hcp Mg [P63/mmc] (-0.8% biaxial strain in the (11-20) plane) was studied in DFT (PBEsol), where its electronic density of states near the Fermi level (within about 0.2 eV) equals 0.377 states/eV per atom, its energy difference ΔE with respect to the unstrained lattice equals 0.775 meV atom⁻¹ and its mean in-plane stress σ∥ (positive = tensile) equals -0.699 GPa. Within DFT (PBEsol), a sheet of ZrVSe2Te2 (+1.6% biaxial strain in its plane) is found to have an electronic density of states near the Fermi level (within about 0.2 eV) of 0.588 states/eV per atom, a near-EF spin polarization of 71.73 %, a largest atomic spin magnetic moment of 1.317 μB, an energy difference ΔE with respect to the unstrained lattice of 3.599 meV atom⁻¹ and a mean in-plane 2D stress (positive = tensile) of 0.961 N/m. Within DFT (PBEsol), tetragonal HfGeN₂ [P4/mmm] is found to have an electronic density of states near the Fermi level (within about 0.2 eV) of 0.362 states/eV per atom, an average electron speed at the Fermi level of 7.241 10⁵ m/s, a modulus of rigidity (Hill average) of 85.15 GPa, a polycrystalline Young's modulus (Hill) of 224.3 GPa, an elastic tensor component C11 of 349.9 GPa and an elastic tensor component C12 of 157.6 GPa. Within DFT (PBEsol), monoclinic W₂TiGe₃Si₃ [Cm] is found to have an electronic density of states near the Fermi level (within about 0.2 eV) of 0.310 states/eV per atom. Within DFT-LDA, monoclinic ordered Zr₀.₂₅Ti₀.₇₅Si [Pm] (under 8 GPa pressure) is found to have an electronic density of states near the Fermi level (within about 0.2 eV) of 0.283 states/eV per atom. cubic Mg₂TlIn intermetallic [F4̄3m] was studied in DFT (PBE), where its electronic density of states near the Fermi level (within about 0.2 eV) equals 0.404 states/eV per atom. Within r2SCAN meta-GGA, Mo4PtNi3 [P4/mmm] is found to have an electronic density of states near the Fermi level (within about 0.2 eV) of 0.812 states/eV per atom. Within RPBE, Pt3Zn3Al2 [R3m] is found to have an electronic density of states near the Fermi level (within about 0.2 eV) of 0.308 states/eV per atom. Within DFT (PBEsol), tetragonal calcium cobalt germanide CaCo₂Ge₂ [I4/mmm] (with the lattice vectors of YCo₂Ge₂) is found to have an electronic density of states near the Fermi level (within about 0.2 eV) of 0.455 states/eV per atom, an isotropically averaged Drude plasma energy of 3.857 eV, a ħω_p,ab of 3.443 eV, a Drude ħω_p (c-axis component) of 4.574 eV, an orientationally averaged ρλ figure of merit of 15.89 10⁻¹⁶ Ω m² and an in-plane ρ0 × λ (⊥ c) of 17.84 10⁻¹⁶ Ω m². trigonal GaAl₂ intermetallic [P3̄m1] was studied in DFT (PBE), where its electronic density of states near the Fermi level (within about 0.2 eV) equals 0.376 states/eV per atom and its average electron speed at the Fermi level equals 13.63 10⁵ m/s. Within rev-vdW-DF2, hexagonal GeZnSeTe [P6̄m2] (remark: doubtful) is found to have an electronic density of states near the Fermi level (within about 0.2 eV) of 0.141 states/eV per atom. Within DFT (PBE), rhombohedral La₂Au₄AgAl intermetallic [R3̄m] is found to have an electronic density of states near the Fermi level (within about 0.2 eV) of 0.502 states/eV per atom. trigonal europium cadmium zinc phosphide EuCdZnP₂ [P3m1] (biaxially strained by +3% in the (112̄0) plane) was studied in DFT (PBEsol) (remark: doubtful), where its electronic density of states near the Fermi level (within about 0.2 eV) equals 0.340 states/eV per atom and its near-EF spin polarization equals 84.89 %. Within DFT (PBE), Nb4Sb2O [P-6m2] (remark: doubtful) is found to have an electronic density of states near the Fermi level (within about 0.2 eV) of 0.300 states/eV per atom. Within DFT (PBEsol), monoclinic silver zinc tin germanide Ag₃Zn₃SnGe [Pm] is found to have an electronic density of states near the Fermi level (within about 0.2 eV) of 0.286 states/eV per atom. Within SCAN, cubic Se [Pm3̄m] is found to have an electronic density of states near the Fermi level (within about 0.2 eV) of 0.475 states/eV per atom and an average electron speed at the Fermi level of 16.45 10⁵ m/s. Within r2SCAN meta-GGA, orthorhombic IrCoCu₂Al₄ intermetallic [Cmm2] (+2.25% strain along the [010] axis, no transverse cell relaxation) is found to have an electronic density of states near the Fermi level (within about 0.2 eV) of 0.084 states/eV per atom. Within PW91, tetragonal ZrCu intermetallic [P4/nmm] (with the lattice vectors of ZrAg) is found to have an electronic density of states near the Fermi level (within about 0.2 eV) of 0.664 states/eV per atom and an average electron speed at the Fermi level of 4.178 10⁵ m/s. orthorhombic vanadium manganese boride VMnB [Fmmm] was studied in r2SCAN meta-GGA, where its electronic density of states near the Fermi level (within about 0.2 eV) equals 0.724 states/eV per atom, its near-EF spin polarization equals 23.61 % and its largest atomic spin magnetic moment equals 1.318 μB. hexagonal ReSSe [P6̄m2] was studied in DFT-LDA, where its electronic density of states near the Fermi level (within about 0.2 eV) equals 0.816 states/eV per atom. Within LAK, tetragonal Ag₂InSn intermetallic [P4/mmm] is found to have an electronic density of states near the Fermi level (within about 0.2 eV) of 0.301 states/eV per atom and an average electron speed at the Fermi level of 12.16 10⁵ m/s. Within r2SCAN meta-GGA, Ba2CuS3 [P-6] is found to have an electronic density of states near the Fermi level (within about 0.2 eV) of 1.024 states/eV per atom. rhombohedral aluminum arsenide AlAs [R3̄m] (with the lattice vectors of AlSb) was studied in DFT (PBE), where its electronic density of states near the Fermi level (within about 0.2 eV) equals 0.586 states/eV per atom and its average electron speed at the Fermi level equals 10.15 10⁵ m/s. Within revPBE, a sheet of TiSSe is found to have an electronic density of states near the Fermi level (within about 0.2 eV) of 0.188 states/eV per atom. L12 Zn₃Ti [Pm3̄m] was studied in DFT (PBEsol), where its electronic density of states near the Fermi level (within about 0.2 eV) equals 0.763 states/eV per atom and its average electron speed at the Fermi level equals 3.673 10⁵ m/s. Within DFT (PBE), hexagonal titanium cobalt germanide TiCoGe [P6̄2m] is found to have an electronic density of states near the Fermi level (within about 0.2 eV) of 0.805 states/eV per atom and a largest atomic spin magnetic moment of 0.001 μB. A sheet of MoWNb₂S₆Se₂ was studied in DFT-LDA, where its electronic density of states near the Fermi level (within about 0.2 eV) equals 0.515 states/eV per atom. cubic tungsten selenide WSe₃ [Pm3̄m] was studied in PBEsol+SOC, where its electronic density of states near the Fermi level (within about 0.2 eV) equals 0.755 states/eV per atom and its average electron speed at the Fermi level equals 5.336 10⁵ m/s. CrB-type VB (+1.5% (001) biaxial strain, out-of-plane dimension fixed) was studied in DFT (PBEsol), where its electronic density of states near the Fermi level (within about 0.2 eV) equals 0.324 states/eV per atom and its average electron speed at the Fermi level equals 3.754 10⁵ m/s. orthorhombic Ni₂OSI₂ [Pmm2] (strained +2.4% in shear between [010] and [001]) was studied in rev-vdW-DF2, where its electronic density of states near the Fermi level (within about 0.2 eV) equals 0.553 states/eV per atom, its energy difference ΔE with respect to the unstrained lattice equals 0.132 meV atom⁻¹ and its shear stress τ equals 0.082 GPa. Within rev-vdW-DF2, trigonal lead rhenium selenide PbReSe₄ [P3m1] (under 1.5 GPa pressure) is found to have an electronic density of states near the Fermi level (within about 0.2 eV) of 0.763 states/eV per atom, a near-EF spin polarization of 15.27 % and a largest atomic spin magnetic moment of 0.683 μB. Within DFT-LDA, trigonal ordered Sn₀.₅Ge₀.₂₅Si₀.₂₅ [P3m1] (+2% uniaxial strain parallel to [0001]) is found to have an electronic density of states near the Fermi level (within about 0.2 eV) of 0.232 states/eV per atom and a uniaxial stress (tension positive) of 1.981 GPa.